{"compound": "AgTmSe2", "space_group": "P-42_1m", "method": "GGA-PBEsol", "formation energy [eV atom⁻¹]": -1.09}
{"compound": "Ta2LaGe2", "space_group": "I4/mmm", "method": "GGA-PBEsol", "formation energy [eV atom⁻¹]": -0.56}
{"compound": "BiMoBaO6", "space_group": "P312", "method": "HSE", "remark": "doubtful: it includes the strain energy of another functional's geometry", "formation energy [eV atom⁻¹]": -1.85}
{"compound": "Al3S4", "space_group": "C2/m", "method": "r²SCAN", "formation energy [eV atom⁻¹]": -1.04}